Calculated properties

Task: estimate the SevenNet-l3i5 (machine-learned potential) result for BaPbHf2O6 (P4/mmm, no. 123) ((001)-plane biaxial strain: -2%).
Answer: energy relative to the unstrained structure 13.64 meV/atom and average in-plane stress (σxx + σyy)/2 (tensile > 0) -7.828 GPa

Q: What does PBEsol give for Al4N2PAs (I-42m, no. 121)?
A: The electronic density of states near the Fermi level (within about 0.2 eV) is 0.191 states/eV per atom.